compound & symmetry & system & theory & remark & result \\
\hline
amorphous Ga-Zn oxide (Ga:Zn = 2:1) & - & O atom (bonded to 3 Ga at 1.81 to 1.92 Å), defect-free, quenched sample 8 & LAK on r2SCAN geometries & such values missed their lab check; a learned potential made the glass & C_Q(¹⁷O) 5.59 MHz \\
α-cristobalite SiO$_2$(101) slab bearing 4.9 single silanols (≡Si-OH) per square nanometer of surface & - & band of the bend of NH bonded to C and Hf (mixed with the rock of CH3 bonded to N; the higher in wavenumber of 2 such; one mode per cell) at the reacting site after the step O-HfCl3* + MeNH2 → O-HfCl2(NHMe)* + HCl (earlier: HfCl4 binds at O-H and loses Cl as HCl), 1.6 nm² cell & DFT (PBEsol) & not checked against measurements; another conformer than in r2SCAN+rVV10; the product may have lower forms & IR band intensity per simulation cell (electric field along the surface normal) 0.4 km/mol \\
the aqueous cleavage of the Ti-O bond of Ti(OSiH3)2(OH)-OSiH3 (a cluster model of a silicate of Ti) by OH⁻ & - & 3 further explicit waters, etchant at 1 mol/L, hydrolysis & B3LYP-D4/C-PCM & this method missed its lab check; the metal has fewer neighbors than in many solids, so may react far more easily than its film; the metal may hold too few waters; ωB97M-V's barriers on metals are below measured ones; forms with a further bridge, which can be much lower, were left out & Gibbs free energy rise ΔG (25 °C, between the two barrier-defining points of ωB97M-V) 32.6 kJ mol⁻¹ \\
dissociation step *CHCHCCHCHC → *CHCHCCH + *CHC on the (100) facet of Rh & - & - & RPBE//rev-vdW-DF2 & - & E$_a$ from the adsorbed reactant 1.14 eV \\
MoN & Pnma & Pd migration by the vacancy mechanism, on Mo's site, paired with a vacancy of Mo, axes b < c < a & r2SCAN meta-GGA & a structure wasn't relaxed in its final electronic state & Bader atomic charge of palladium in the transition-state configuration 0.41 e; transition-state palladium magnetic moment 0.02 μB; transition-state relaxation volume 1.7 Å^3; nearest palladium-nitrogen distance at the transition state 2.14 Å; nearest palladium-molybdenum distance at the transition state 2.59 Å \\
amorphous In-Ga-Zn oxide (In:Ga:Zn = 2:3:1) & - & In atom (bonded to 5 O; 3.87 Å from the defect) at an O vacancy holding one H (charge -1; as H on metal; the missing O was bonded to 2 In, 1 Ga and 1 Zn; nearest metals In at 2.1 Å, Zn at 2.1 Å, Ga at 2.3 Å, In at 2.9 Å and Ga at 3.4 Å) & r2SCAN meta-GGA & not checked against measurements; a learned potential made the glass; it may ionize in a larger cell; metals trap two of the electrons, and in HSE06 such forms are almost never as stable as charge +1; without the cell's charged background, about 0.2 eV higher per unit of positive charge; with the core hole its sign may differ & ΔE$_B$(In 1s, initial state) with respect to the pristine-film In average -0.11 eV; defect-induced initial-state shift in the In 1s binding energy of the same atom 0.08 eV \\
zircon-type hafnium silicate & - & interstitial H atom next to a substitutional Y impurity at the Hf site, charge 0, atom: O with 1 H at 0.99 Å, 1 Si at 1.69 Å, 1 Y at 2.35 Å and 1 Hf at 2.42 Å, 1.0 Å from the defect & r2SCAN ΔSCF & such values missed their lab check & O 1s BE shift vs. pristine crystal 2.40 eV; initial-state term of ΔE$_B$(O 1s) (defective minus perfect crystal) 1.84 eV; screening contribution to the O 1s binding-energy shift with respect to the pristine crystal 0.56 eV \\
barium titanate & P4mm & tetragonal perovskite structure, in shear on (011) along [100], other stresses relaxed & r2SCAN meta-GGA & in r2SCAN the structure is unstable, or nearly so, even before it's strained & shear component of the Cauchy stress at an imposed shear strain of 14% 12.4 GPa; shear component of the Cauchy stress at an imposed shear strain of 15.8% 12.8 GPa; shear component of the Cauchy stress at an imposed shear strain of 17.5% 12.7 GPa; shear component of the Cauchy stress at an imposed shear strain of 21% 11.4 GPa \\
parallel bilayer of CdI2-type ZnBr2 on SnSe2 midway between AbC AbC and AbC BcA stacking & - & sites lettered from the bottom, anions in capitals, strained to a common lattice & r2SCAN+rVV10 & not checked against measurements & ΔE relative to AbC AbC stacking 14.42 meV per unit cell; vertical distance between the nearest atomic planes of adjacent layers 3.374 Å; electrostatic potential jump from the vacuum below to the vacuum above 77.9 mV \\
bare A face of InP(111) reconstructed with 2×2 periodicity & - & reaction SiH4(g) → SiH3* + H* (dissociative adsorption; SiH3 goes to the P atom and H to the In atom) at two bonded surface atoms (bare In and bare P), 1.80 nm² cell & transition-state theory on HSE06-D3(BJ)//r2SCAN+rVV10 & r2SCAN+rVV10 missed its lab check on barriers & log10 of the reaction rate per free site in s⁻¹ from the gas at 1 Torr and 400 °C -2.2; log10 of the reaction rate per free site in s⁻¹ from the gas at 1 Torr and 550 °C -1.2; log10 of the reaction rate per free site in s⁻¹ from the gas at 1 Torr and 700 °C -0.5; log10 of the surface reaction rate constant in s⁻¹, starting from the adsorbed state, at 400 °C 4.4; log10 of the surface reaction rate constant in s⁻¹, starting from the adsorbed state, at 550 °C 5.7; log10 of the surface reaction rate constant in s⁻¹, starting from the adsorbed state, at 700 °C 6.5 \\
amorphous In$_2$O$_3$ & - & In atom (bonded to 5 O; 3.56 Å from the defect) at an O vacancy (charge +2; the missing O was bonded to 4 In; nearest metals In at 2.5 Å, In at 2.5 Å, In at 2.5 Å, In at 2.7 Å and In at 3.5 Å) & HSE06 on r2SCAN geometries & such values missed their lab check, which had only other elements; a learned potential made the glass & quadrupole coupling constant C_Q of ¹¹⁵In 258 MHz \\
Ti2AlN & P63/mmc & Au on Al's site & optB86b-vdW on r2SCAN geometries & not checked against measurements & defect formation energy of dissolved Au, chemical potentials fixed by bulk Au and bulk Al 0.07 eV \\
OH-terminated amorphous HfO$_2$ (6.7 OH nm⁻²) & - & loss peak (mostly the O-H stretch of OH bonded to two Hf) in the infrared difference spectrum (after less before, reacting groups only, field normal to the surface, 20 cm-1 line width) of the step O-H* + O-HfCl3* → (O)2HfCl2* + HCl (earlier: HfCl4 binds at O-H and loses Cl as HCl), 1.2 nm² cell & r2SCAN+rVV10 & not checked against measurements; one small patch, and a learned potential made the glass; the product may have lower forms & equivalent single-line IR intensity of the bleach (peak-height basis, per cell) 17 km/mol \\
zinc-blende GaAs & F-43m & As on Ga's site next to Se on As's site, charge +1, atom: Ga with 3 As at 2.42 to 2.45 Å and 1 Se at 2.46 Å, 2.5 Å from the defect & PBEsol ΔSCF on r2SCAN geometries & such values missed their lab check, which had only other elements; one k-point can split like atoms by about 0.3 eV & Ga 2p BE shift vs. pristine crystal 0.38 eV \\
amorphous GaZnO_x (Ga/Zn = 1/1) & - & Ga atom (bonded to 4 O; 3.87 Å from the defect) at interstitial H (charge -1; as a hydroxyl; nearest metals Zn at 2.6 Å, Ga at 2.6 Å, Zn at 2.7 Å, Zn at 2.8 Å and Ga at 2.9 Å) & r2SCAN meta-GGA & such values missed their lab check; a learned potential made the glass; metals trap two of the electrons & C_Q(⁷¹Ga) 24.5 MHz; EFG tensor asymmetry 0.34 \\
zirconium disilicide & Cmcm & C49 structure, axes c < a < b, in shear on (010) along [100], other stresses relaxed & r2SCAN meta-GGA & - & strain perpendicular to the slip plane at a shear strain of 1.4% 0.0 %; strain perpendicular to the slip plane at a shear strain of 3.5% 0.2 %; strain perpendicular to the slip plane at a shear strain of 7% 0.7 %; strain perpendicular to the slip plane at a shear strain of 10.5% 1.5 %; strain perpendicular to the slip plane at a shear strain of 14% 2.7 %; strain perpendicular to the slip plane at a shear strain of 17.5% 4.4 % \\
HZO & Pc & substitutional Ag impurity at the Hf site, net spin 0 μB at charge -1 and 1 μB at charge -2 & HISS & the host also self-traps holes; such barriers missed their lab check, and real ones can be far lower & height of the crossing point above the initial-state minimum in the configuration coordinate diagram, hole capture at q = -2 0.24 eV; hole capture barrier from Marcus theory (initial charge state -2) 0.15 eV \\
rhombohedral lanthanum aluminate & - & substitutional Ni impurity at the Al site, in its lowest form at each charge & HSE06 hybrid DFT & rough, as the host's stress is far from linear; not checked against measurements & dε(+1/0)/dP, referenced to the VBM 19 meV/GPa; pressure coefficient of E$_C$ − ε(+1/0) -28 meV/GPa \\
Li/Hf co-substituted wurtzite GaN with cation-site fractions of 2.08% Li and 4.17% Hf & - & stress-free, one quasi-random Ga45Hf2LiN48 cell, lowest unconstrained path found for polarization reversal in 48 formula units & r2SCAN meta-GGA & not checked against measurements & polarization switching barrier 105.0 meV per formula unit \\
4H-silicon carbide & - & substitutional vanadium impurity at the C site, on the 2a site with 4 Si neighbours at a mean 1.89 Å & DD-RSH-CAM & - & distance between V and its nearest neighbor C in the +3 charge state 2.00 Å; V dopant offset from the lattice site at q = +3 1.55 Å; distance between V and its nearest neighbor C in the +2 charge state 2.01 Å; V dopant offset from the lattice site at q = +2 1.47 Å; distance between V and its nearest neighbor C in the +1 charge state 2.13 Å; V dopant offset from the lattice site at q = +1 1.27 Å \\
Si2Cl6 adsorbed on Mo/Si-terminated tetragonal MoSi2(110) & - & - & optB88-vdW//rev-vdW-DF2 & the same calculation in rev-vdW-DF2 missed its lab check on binding energies & harmonic Gibbs free energy of adsorption at 10 Pa and 200 °C -0.75 eV; harmonic Gibbs free energy of adsorption at 10 Pa and 300 °C -0.48 eV; harmonic Gibbs free energy of adsorption at 10 Pa and 400 °C -0.21 eV \\
a-InGaZnO$_4$ (cooling rate 270 K/ps) & - & O atom (bonded to 2 In and 1 Ga; 3.38 Å from the defect) at an O vacancy with one H 4.6 Å away (charge +1; as H on metal; the missing O was bonded to 1 In and 3 Zn; the metals nearest to the vacant site are Zn at 1.9 Å, Zn at 2.3 Å, In at 2.6 Å, Zn at 2.9 Å and Ga at 3.2 Å) & r2SCAN meta-GGA & not checked against measurements; a learned potential made the glass; includes a lasting rearrangement of the glass; without the cell's charged background, about 0.2 eV higher per unit of positive charge; with the core hole its sign may differ & ΔE$_B$(O 1s, initial state) with respect to the pristine-film O average 0.08 eV; defect-induced initial-state shift in the O 1s binding energy of the same atom -0.17 eV \\
an extra Ru atom in amorphous Sc2O3 & - & charge 0, mean over cells & r2SCAN meta-GGA & a learned potential made the glass & Q$_{Bader}$(Ru) at the saddle point of the migration path 0.28 e; M$_{tot}$ at the migration TS 0.0 μB; NN distance of Ru (migration transition state, TS) 2.00 Å; strain energy of the glass at the transition state of migration 1.71 eV \\
the gas-phase dissociative ionization e⁻ + La(NH2)(NMe2)2 → La(NMe2)2⁺ + NH2 + 2 e⁻ & - & - & ωB97M-V//ωB97X-D3(BJ) & not checked against measurements & E$_{th}$ (thermochemical, 0 K) 8.60 eV \\
HfO$_2$:(Mg,Ta) in the polar Pca2₁ phase, on 3.12% and 6.25% of cation sites respectively & - & stress-free, one quasi-random Hf29Ta2MgO64 cell & DFT (PBEsol) & not checked against measurements & a 5.221 Å; b-axis lattice constant 5.004 Å; c lattice parameter 5.034 Å \\
Al vacancy close to the SiO$_2$/Al$_{0.25}$Ga$_{0.75}$N interface for the two polar orientations of Al$_{0.25}$Ga$_{0.75}$N & - & 5.8 Å into the Al0.25Ga0.75N from interface 1, the metal face, (0001), of Al0.25Ga0.75N against SiO2, at a site bonded to 4 N & TASK & one site in one model; not converged with the cell's size; the same calculation in HSE06 missed its lab check & ε(-1/-2) − E$_{VBM}$, Al$_{0.25}$Ga$_{0.75}$N 1.12 eV \\
hexagonal lanthanum oxide & P$\bar{3}$m1 & substitutional Y impurity at the La site next to a substitutional Ge impurity at the La site, charge 0, spin 1/2, about Cs symmetry, nucleus: La with 7 O at 2.38 to 2.72 Å, 3.91 Å from the atom with the most spin, mean of 2 alike & DD-PBE0 on HSE06 geometries & this charge is never the stable one & net spin within the atom's Voronoi cell 0.004 electrons \\
beta-Ga2O3 & C2/m & S on O's site, charge +3, spin 1/2, on the O site with 3 Ga at a mean 1.91 Å, about C1 symmetry, nucleus: S with 1 O at 1.58 Å and 2 Ga at 2.36 to 2.51 Å, part of the defect and with the most spin & HSE06 hybrid DFT & this charge is never the stable one; the isotropic part lacks core polarization & ³³S principal hyperfine coupling constant of smallest magnitude -36.0 MHz; ³³S HFC tensor principal component (intermediate in magnitude) -39.5 MHz; ³³S A-tensor eigenvalue with the largest absolute value 164 MHz \\
the reaction Ir(C2H4)2(acac)* → Ir(CH3C(O)CC(CH3)O)(C2H4)2* + H* on Ir(111) precovered with 15.5 Zn per nm² & - & 1.61 nm² cell, acac: acetylacetonate & r2SCAN+rVV10//rev-vdW-DF2 & the same calculation in rev-vdW-DF2 missed its lab check on clean surfaces' barriers; the barrier may be far too high, as the path may not begin at the reactant's lowest pose; it binds differently on the clean surface & difference in gas-referenced transition-state energy between the covered and clean surfaces (covered − clean) 2.65 eV \\
RhAl (CsCl prototype), Σ5 (310)[001] symmetric tilt GB, Nb on Al site & - & one solute atom per 0.84 nm² & RPBE & not checked against measurements & Δ(2γ_int) per solute atom in the Rice-Wang model, solute at its most stable site on either fracture surface (negative = embrittling) 0.04 eV \\
H-covered NbN(100) at a coverage of 1.3 H atoms/nm², starting from the clean surface & - & reaction 1/2 H2(g) → H(surface), 0.78 nm² cell & RPBE//r2SCAN+rVV10 & not checked against measurements & average reaction energy from zero to this coverage 0.14 eV \\
scandium nitride & Fm$\bar{3}$m & in tension along [110], other stresses relaxed & r2SCAN meta-GGA & - & elastic strain energy per atom under a tensile strain of 1% 1.4 meV/atom; elastic strain energy per atom under a tensile strain of 2.5% 8.4 meV/atom; elastic strain energy per atom under a tensile strain of 5% 32.5 meV/atom \\